{"formula": "low-cristobalite SiO2(101) (single-silanol coverage: 4.9 nm⁻²)", "case": "band of the antisymmetric Si-O stretch of O bonded to two Si (one mode per cell) at the reacting site before the step O-SiH2I* + H2O → O-SiH2(OH)* + HI (earlier: SiH2I2 binds at O-H and loses I as HI), 1.6 nm² surface cell", "xc": "r²SCAN+rVV10", "remark": "not checked against measurements", "out-of-plane IR intensity per cell [km/mol]": 300}
{"formula": "otherwise H-covered Si(001)-2×1", "case": "band of the symmetric Si-H stretch of SiH3 bonded to Ge (one mode per cell) at the reacting site after the step SiH3CH3(g) → SiH3* + CH3* (at the two atoms of one dimer (bare Ge and bare Ge)), 2.4 nm² cell", "xc": "DFT-PBEsol", "remark": "not checked against measurements; the product may have lower forms", "out-of-plane IR intensity per cell [km/mol]": 24}